HfZr3O8 (space group P1, No. 1); DFT (r2SCAN); shear modulus G 109 GPa; modulus of elasticity in tension 280 GPa
Ru6PdPt6Cu3Au5 (space group Cm, No. 8); DFT (r2SCAN); shear modulus G 60 GPa; modulus of elasticity in tension 165 GPa
Re5CN (space group P-3m1, No. 164); DFT (r2SCAN); shear modulus G 245 GPa; modulus of elasticity in tension 614 GPa
Ti2GaN MAX phase; DFT (r2SCAN); shear modulus G 120 GPa; modulus of elasticity in tension 292 GPa
Sc6(CN2)3N4 (space group C2/m, No. 12); DFT (r2SCAN); shear modulus G 45 GPa; modulus of elasticity in tension 122 GPa
Ra4ThO6 (space group R-3c, No. 167); DFT (r2SCAN); shear modulus G 27 GPa; modulus of elasticity in tension 72 GPa
Sc2TeS2 (space group Immm); r2SCAN+rVV10; shear modulus G 34 GPa; modulus of elasticity in tension 85 GPa
Sn31MoSe32 (space group Cm, No. 8); r2SCAN+rVV10; shear modulus G 19 GPa; modulus of elasticity in tension 47 GPa
Al15GeTe8S16 (space group Cm); r2SCAN+rVV10; shear modulus G 20 GPa; modulus of elasticity in tension 50 GPa
alpha-NiMoO4; r2SCAN+rVV10; shear modulus G 55 GPa; modulus of elasticity in tension 147 GPa
CsRbSc2O4 (space group P-6m2, No. 187); r2SCAN+rVV10; shear modulus G 61 GPa; modulus of elasticity in tension 154 GPa
GdHf16V(CN2)9N18 (space group P3); DFT (r2SCAN); shear modulus G 32 GPa; modulus of elasticity in tension 91 GPa
Ta2NbOs2 (space group I4/mmm); DFT (r2SCAN); shear modulus G 93 GPa; modulus of elasticity in tension 249 GPa
TlNdP2S7 (space group P21/c, No. 14); r2SCAN+rVV10; shear modulus G 14 GPa; modulus of elasticity in tension 36 GPa
CaCo(BO3)2 (space group R-3, No. 148); DFT (r2SCAN); shear modulus G 69 GPa; modulus of elasticity in tension 178 GPa
KBiO3 (space group Fd-3m, No. 227); DFT (r2SCAN); shear modulus G 55 GPa; modulus of elasticity in tension 138 GPa